Calculated properties

Compound & Symmetry & Theory & Result & experiment \\
\hline
ordered CuSn0.5Si0.5S2 & I-42m, #121 & HSE06 & computed minimum direct band gap 1.955 eV; hole conductivity effective mass (directional harmonic mean) 0.434 m₀ & - \\
Y2O3 & Pbcn, #60 & PBEsol & static dielectric constant κ 19.3 & Y2O3 (cubic, Ia-3): static permittivity = 15 \\